Rb2MgSiS4 (Fddd) / r2SCAN+rVV10 / distance to the next valence band: 0.00 eV
La2YNpO8 (P2/m) / DFT-r2SCAN / distance to the next valence band: 0.18 eV
C18H12Br2N2Pd (P-1) / r2SCAN+rVV10 / distance to the next valence band: 0.00 eV
rhombohedral CsAsF$_{6}$ (R$\bar{3}$, #148) / DFT-r2SCAN / distance to the next valence band: 0.00 eV
monoclinic ErTmW$_{2}$N$_{6}$ (C2/c, #15) / DFT-r2SCAN / distance to the next valence band: 0.16 eV
monoclinic Rb$_{2}$SrCdBr$_{6}$ (P2$_{1}$/c, #14) / r2SCAN+rVV10 / distance to the next valence band: 0.00 eV
ZnBe2Cl6 (C2/c) / DFT-r2SCAN / distance to the next valence band: 0.00 eV
orthorhombic Na$_{4}$Au$_{2}$BiP (Amm2, #38) / DFT-r2SCAN / distance to the next valence band: 0.06 eV